DFT results

According to RPBE on r²SCAN geometries, Ta on Mo's site in MoSi2 (space group I4/mmm) (rich limits set by the pure elements or spontaneous vacancies, ignoring other compounds) (remark: not checked against measurements; may not be converged with the cell's size) has a solution energy (Mo-rich, Ta from bulk Ta) of 0.38 eV and a solution energy (Si-rich, Ta from bulk Ta) of -1.00 eV.

According to r²SCAN, the V_Al–F complex in AlCo (space group Pm-3m) (4 Al and 1 Co neighbouring F, after migration of one Co from its own sublattice to that of Al, energy to create the vacancy included, F supplied by F2 gas, Al removed to a pure Al reservoir) (remark: not checked against measurements; run without spin, though r2SCAN would give the crystal moments; run without spin, though it lies lower with spin) has a solution energy (without zero-point energy) of 2.10 eV and a solution energy (with zero-point energy) of 2.11 eV.

At the RPBE on rescaled r²SCAN geometries level, the H–vacancy complex in Ta (space group Im-3m) (H neighboring 5 Ta, incl. vacancy formation, μ_H from H2(g)) (remark: not checked against measurements) shows a solution energy (without zero-point energy) of 2.33 eV and a solution energy (with zero-point energy from r2SCAN) of 2.35 eV.

At the r²SCAN level, Cu interstitial in a-Y2Si2O7 (q = 0, average of the lowest-energy sites of the cells) (remark: not checked against measurements; a learned potential made the glass) shows a solution energy (against bulk Cu) of 2.82 eV and a solution energy (against a free Cu atom) of -1.07 eV.

According to r²SCAN+rVV10 on r²SCAN geometries, Mo interstitial in a-AlN (charge state +2, EF at midgap, averaged over the lowest-energy site of each cell) (remark: not checked against measurements; a learned potential made the glass) has a solution energy (against bulk Mo) of 3.60 eV and a solution energy (against a free Mo atom) of -2.38 eV.

According to RPBE on r²SCAN geometries, an extra B atom in amorphous Ru50Ta50 (relaxed from the largest voids, mean over sites) (remark: not checked against measurements; a learned potential made the glass) has a solution energy (against bulk B) of -1.07 eV and a solution energy at the easiest hop's saddle (against bulk B) of -0.02 eV.

At the r²SCAN level, Sb interstitial in a-SiO2 (charge state -1, EF at midgap, averaged over the lowest-energy site of each cell) (remark: not checked against measurements; a learned potential made the glass) shows a solution energy (against bulk Sb) of 4.43 eV and a solution energy (against a free Sb atom) of 1.89 eV.

At the r²SCAN level, an added gallium atom in amorphous SiO2 of normal density made by bond switching (charge state +3, EF at midgap, averaged over the lowest-energy site of each cell) (remark: not checked against measurements; the glass is a bond-switching model) shows a solution energy (against bulk Ga) of 7.13 eV and a solution energy (against a free Ga atom) of 4.29 eV.

According to PBEsol on rescaled r²SCAN geometries, F trapped at a vacancy of Si in NiSi (space group Pnma) (F next to 3 Ni, including the vacancy's formation, F taken from HF with release of H2, removed Si referred to the pure element) (remark: not checked against measurements) has a solution energy (without zero-point energy) of 3.33 eV and a solution energy (with zero-point energy from r2SCAN) of 3.26 eV.

According to r²SCAN+rVV10, one N2 molecule in amorphous SiO2 of ordinary density, built by bond switching (at one cell's lowest site, centred 3.13 Å from the nearest atom of the undisturbed glass, closest contact N to O 3.05 Å) (remark: not checked against measurements; the glass is a bond-switching model) has a solution energy (from the free gas, negative if bound) of -0.28 eV and a zero-point correction to the solution energy of 0.02 eV.

According to rev-vdW-DF2 on r²SCAN+rVV10 geometries, one N2 molecule in organosilicate glass (SiCOH) with CH3/Si = 1/3 (Si30C10O55H30 model) (energetically preferred site in one glass model, centered 2.81 Å from the nearest atom of the unperturbed network, closest approach N–H at 2.88 Å) (remark: not checked against measurements; the glass is a bond-switching model) has a solution energy (from the free gas, negative if bound) of -0.20 eV.

According to r²SCAN+rVV10 on r²SCAN geometries, an extra Ir atom in hydrogenated amorphous silicon carbonitride (SiCN:H) with 39% H (charge -1, Fermi level at mid-gap, mean over cells' lowest sites) (remark: not checked against measurements; the glass is a bond-switching model) has a solution energy (against bulk Ir) of 1.94 eV and a solution energy (against a free Ir atom) of -5.64 eV.

At the DD-PBE0 on r²SCAN geometries level, Ni interstitial in a-Al2O3 (q = 0, average of the lowest-energy sites of the cells) (remark: not checked against measurements; a learned potential made the glass) shows a solution energy (against a free Ni atom) of -0.74 eV.

At the RPBE on r²SCAN geometries level, an Au atom occupying a C lattice site (Au_C) in TiC (space group Fm-3m) (rich conditions defined by equilibrium with the elemental solids or by vacancy formation energies falling to zero, other intermetallic or compound phases disregarded) (remark: not checked against measurements) shows a solution energy (Ti-rich, Au from bulk Au) of 4.11 eV and a solution energy (C-rich, Au from bulk Au) of 4.61 eV.

According to r²SCAN, one additional K atom in an amorphous SiOₓ network with x = 1.5 (charge state +1, EF at midgap, averaged over the lowest-energy site of each cell) (remark: not checked against measurements; the glass is a bond-switching model) has a solution energy (against bulk K) of -1.65 eV and a solution energy (against a free K atom) of -2.49 eV.

According to HSE06 on r²SCAN geometries, a single Ga impurity in hydrogenated a-SiC with 42% H (q = 0, average of the lowest-energy sites of the cells) (remark: not checked against measurements; the glass is a bond-switching model) has a solution energy (against a free Ga atom) of -0.69 eV.

At the r²SCAN level, an extra Sc atom in amorphous SiO2 (charge +3, Fermi level at mid-gap, mean over cells' lowest sites) (remark: not checked against measurements; a learned potential made the glass) shows a solution energy (against bulk Sc) of 1.63 eV and a solution energy (against a free Sc atom) of -2.38 eV.

At the r²SCAN+rVV10 level, one CO2 molecule in hydrogenated amorphous Si network (H12Si108) in which 10% of the atoms are H (energetically preferred site in one glass model, centered 2.16 Å from the nearest atom of the unperturbed network, closest approach C–H at 2.29 Å) (remark: not checked against measurements; a learned potential made the glass; for the intact gas, which may also react with the glass) shows a solution energy (from the free gas, negative if bound) of -0.13 eV and a zero-point correction to the solution energy of 0.02 eV.

At the r²SCAN level, one additional Na atom in an amorphous SiOₓ network with x = 1.75 (charge state +1, EF at midgap, averaged over the lowest-energy site of each cell) (remark: not checked against measurements; the glass is a bond-switching model) shows a solution energy (against bulk Na) of -1.03 eV and a solution energy (against a free Na atom) of -2.11 eV.

According to r²SCAN+rVV10 on r²SCAN geometries, an added Ru atom in a-SiN:H (H content 20 at.%) (q = 0, average of the lowest-energy sites of the cells) (remark: not checked against measurements; the glass is a bond-switching model; the glass settled further in some cells) has a solution energy (against bulk Ru) of 1.98 eV and a solution energy (against a free Ru atom) of -4.69 eV.

At the DD-PBE0 on r²SCAN geometries level, an extra In atom in organosilicate glass (SiCOH) with one methyl group to three Si (charge +1, Fermi level at mid-gap, mean over cells' lowest sites) (remark: not checked against measurements; the glass is a bond-switching model) shows a solution energy (against a free In atom) of -1.89 eV.

According to PBEsol on r²SCAN geometries, Zn interstitial in a-ZrO2 (q = 0, average of the lowest-energy sites of the cells) (remark: not checked against measurements; a learned potential made the glass; charge or spin leaves the guest in some cells) has a solution energy (against bulk Zn) of 1.37 eV and a solution energy (against a free Zn atom) of -0.21 eV.

According to r²SCAN on r²SCAN+rVV10 geometries, one NH3 molecule in Si4O5N2 glass (energetically preferred site in one glass model, centered 2.17 Å from the nearest atom of the unperturbed network, closest approach N–Si at 1.98 Å) (remark: not checked against measurements; a learned potential made the glass) has a solution energy (from the free gas, negative if bound) of -0.80 eV.

According to RPBE on r²SCAN geometries, interstitial Ti in TaN (space group P-6m2) (remark: not checked against measurements) has a solution energy (against bulk Ti) of 10.23 eV.

At the RPBE on r²SCAN geometries level, Mo in an interstitial position (Mo_i) in Ta2N (space group P-31m) (remark: not checked against measurements; a lower, disordered structure isn't counted; it pushes an atom of N off its site) shows a solution energy (against bulk Mo) of 8.08 eV.

At the r²SCAN level, interstitial O in CuAl2 (space group I4/mcm) (most stable site, O next to 4 Al, O taken from H2O with release of H2) (remark: not checked against measurements) shows a solution energy (without zero-point energy) of -1.54 eV and a solution energy (with zero-point energy) of -1.77 eV.

At the PBE0-D3(BJ) on r²SCAN+rVV10 geometries level, one H2O molecule in ZrO2 glass (energetically preferred site in one glass model, centered 1.54 Å from the nearest atom of the unperturbed network, closest approach H–O at 1.49 Å) (remark: not checked against measurements; a learned potential made the glass; bonds of the glass change; for the intact gas, which may also react with the glass) shows a solution energy (from the free gas, negative if bound) of -0.66 eV.

According to r²SCAN+rVV10 on r²SCAN geometries, an extra Ga atom in amorphous fluorosilicate glass (SiOF) with 7% F (q = 0, average of the lowest-energy sites of the cells) (remark: not checked against measurements; the glass is a bond-switching model) has a solution energy (against bulk Ga) of 2.49 eV and a solution energy (against a free Ga atom) of -0.54 eV.

According to optB86b-vdW on r²SCAN geometries, Ru on a lattice site (Ru_Cu) in Cu (space group Fm-3m) (remark: not checked against measurements) has a solution energy (against bulk Ru) of 1.04 eV.

According to PBEsol on rescaled r²SCAN geometries, the O–vacancy complex in Ti (space group P63/mmc) (relative to the vacancy-free host, O adjacent to 5 Ti, H2O as O source and H2 as by-product) (remark: not checked against measurements; a site further from the vacancy may bind it more) has a solution energy (without zero-point energy) of -0.94 eV and a solution energy (with zero-point energy from r2SCAN) of -1.16 eV.

At the RPBE on r²SCAN geometries level, an Au atom occupying a Ti lattice site (Au_Ti) in Ti5Si3 (space group P63/mcm) (most favorable crystallographically distinct site) (remark: not checked against measurements) shows a solution energy (against bulk Au and bulk Ti) of 1.27 eV.

According to PBEsol on r²SCAN geometries, a Ru atom occupying a Ni lattice site (Ru_Ni) in AlNi (space group Pm-3m) (remark: not checked against measurements) has a solution energy (against bulk Ru and bulk Ni) of 0.12 eV.